First-principles data

r²SCAN predicts that ordered Si0.5Ge0.5 in Cm, #8 has a cell volume per atom of 21.3 Å3/atom.
PET-OMat-S+D3(BJ) (machine-learned potential) gives HfTiNiSi2 in I-4m2, #119 a cell volume per atom of 14.8 Å3/atom.
r²SCAN gives Sc6As2S in C2/m, #12 a cell volume per atom of 20.4 Å3/atom.
HISS predicts that La4Al2O in I4/mmm, #139 has a cell volume per atom of 29.0 Å3/atom.
PBEsol predicts that Ca3Tl4Al2 in C2/m, #12 has a cell volume per atom of 25.5 Å3/atom.
rVV10 predicts that PtSSe in P-3m1, #164 has a cell volume per atom of 20.5 Å3/atom.
r²SCAN gives Y2PdAg in P4/mmm, #123 a cell volume per atom of 22.6 Å3/atom.
r2SCAN-L gives CsZnAgS2 in Cmme, #67 a cell volume per atom of 26.6 Å3/atom.